Calculated properties

## Fm-3m RbF(100) on R-3m RbTbS2(10-11)
r²SCAN+rVV10 with HSE06 band edges results
remark: 4f levels left out
valence band offset E_v(RbF) − E_v(RbTbS2): -2.29 eV
conduction band offset E_c(RbF) − E_c(RbTbS2): 2.33 eV

## Fd-3m MgAl2O4(100) on Pnma CaSnO3(010), fit 2
r²SCAN+rVV10 with HSE06 band edges results
valence band offset E_v(MgAl2O4) − E_v(CaSnO3): 0.239 eV
conduction band offset E_c(MgAl2O4) − E_c(CaSnO3): 3.30 eV

## cubic CaSe(100)/cubic BaSnO3(100), lattice match 2
r²SCAN+rVV10 with HSE06 band edges results
valence band offset E_v(CaSe) − E_v(BaSnO3): 1.49 eV
conduction band offset E_c(CaSe) − E_c(BaSnO3): 1.76 eV

## Fm-3m NaCl(110) on P-43m Cu3NbSe4(110), fit 2
r²SCAN+rVV10 with HSE06 band edges results
valence band offset E_v(NaCl) − E_v(Cu3NbSe4): -2.88 eV
conduction band offset E_c(NaCl) − E_c(Cu3NbSe4): 1.66 eV

## P-3m1 ThCu2P2(10-11) on I-42m Ag2ZnSnS4(001)
r²SCAN+rVV10 with HSE06 band edges results
valence band offset E_v(ThCu2P2) − E_v(Ag2ZnSnS4): 1.11 eV
conduction band offset E_c(ThCu2P2) − E_c(Ag2ZnSnS4): 0.137 eV

## F-43m CuCl(100) on Cmce Bi2TeO6(010)
r²SCAN+rVV10 with HSE06 band edges results
valence band offset E_v(CuCl) − E_v(Bi2TeO6): 1.48 eV
conduction band offset E_c(CuCl) − E_c(Bi2TeO6): 0.880 eV

## P-3m1 MgBr2(0001) on Fm-3m MgS(100)
r²SCAN+rVV10 with HSE06 band edges results
valence band offset E_v(MgBr2) − E_v(MgS): -1.93 eV
conduction band offset E_c(MgBr2) − E_c(MgS): -0.304 eV

## cubic CaSe(100)/tetragonal AlInAs2(100) [zincblende (110)], lattice match 2
r²SCAN+rVV10 with HSE06 band edges results
valence band offset E_v(CaSe) − E_v(AlInAs2): -0.642 eV
conduction band offset E_c(CaSe) − E_c(AlInAs2): 0.807 eV

## tetragonal Ga2AsP(100) [zincblende (110)]/tetragonal MnF2(110)
r²SCAN+rVV10 with HSE06 band edges results
valence band offset E_v(Ga2AsP) − E_v(MnF2): 2.07 eV
conduction band offset E_c(Ga2AsP) − E_c(MnF2): -0.987 eV

## orthorhombic PbZrO3(001)/orthorhombic BaZnOS(010)
r²SCAN+rVV10 with HSE06 band edges results
valence band offset E_v(PbZrO3) − E_v(BaZnOS): -0.330 eV
conduction band offset E_c(PbZrO3) − E_c(BaZnOS): -0.175 eV

## tetragonal CaCrO4(110)/4H SiC(10-10)
r²SCAN+rVV10 with HSE06 band edges results
valence band offset E_v(CaCrO4) − E_v(SiC): -2.11 eV
conduction band offset E_c(CaCrO4) − E_c(SiC): -1.70 eV

## trigonal La2O2S(01-11)/cubic CdTe(110)
r²SCAN+rVV10 with HSE06 band edges results
valence band offset E_v(La2O2S) − E_v(CdTe): -1.38 eV
conduction band offset E_c(La2O2S) − E_c(CdTe): 1.41 eV